| formula | system | theory | remark | result |
|---|---|---|---|---|
| (0001)-oriented hexagonal La2O3 with a hydroxylated surface carrying 10.0 OH sites per nm² | surface O atom (bonded to 5 La; 3.4 Å below the adsorbate-free surface's top heavy atom) beside the adsorbed product of the step O-H* + O-AlMe2* → (O)2AlMe* + CH4 (earlier: AlMe3 monomer binds at O-H and loses Me as CH4), θ = 0.83 nm⁻² | r²SCAN ΔSCF on r²SCAN+rVV10 geometries | its lab check passed, but had no case like this; one of several forms of this termination; the surface is metastable, as it has a lower form; the product may have lower forms; a little less sure, as it converged slowly | O 1s core-level binding energy (CLBE, from the surface's pre-adsorption vacuum level, aligned to one measured peak) 531.63 eV |
| amorphous Al2O3 with 7.2 F atoms/nm² | surface O atom (bonded to 3 Al; 2.4 Å below the adsorbate-free surface's top heavy atom) beside intact adsorbed MgCp2, θ = 0.90 nm⁻² | PBEsol ΔSCF on r²SCAN+rVV10 geometries | its lab check passed, but had no case like this; one small patch, and a learned potential made the glass; the surface is metastable, as it has a lower form; partly dissociated, with a bond stretched by over 18%; a bond of the surface opens | O 1s core-level binding energy (CLBE, from the surface's pre-adsorption vacuum level, aligned to one measured peak) 537.70 eV; ΔBE(O 1s) vs. the substrate peak -0.04 eV |